Simulation summary

According to PET-OMat-S (machine-learned potential), BeHg$_{3}$STe$_{3}$ in Amm2 has a bulk modulus B of 41 GPa.
At the MACE-MPA-0 (machine-learned potential) level, GaSiO$_{3}$ in P$\bar{3}$1m shows a bulk modulus B of 139 GPa.
At the DFT-PBEsol level, TaRu3 in I4/mmm (on the lattice of TaAl3) shows a bulk modulus B of 203 GPa.
According to SevenNet-0 (machine-learned potential), Co$_{3}$Pt$_{4}$Cu$_{5}$ in P3m1 has a bulk modulus B of 160 GPa.
At the DFT-PBEsol level, Zr$_{3}$N in P6$_{3}$22 (same cell size and shape as Zr$_{3}$O) shows a bulk modulus B of 153 GPa.
At the MACE-MPA-0 (machine-learned potential) level, Ti$_{3}$VAl$_{2}$N$_{2}$ in P$\bar{6}$m2 shows a bulk modulus B of 172 GPa.
According to DFT-PBEsol, PbHg$_{5}$Se$_{6}$ in C2/m has a bulk modulus B of 65 GPa.
According to PET-OMAD-S+D3(BJ) (machine-learned potential), CsSnBiBr$_{6}$ in P$\bar{3}$1m has a bulk modulus B of 12 GPa.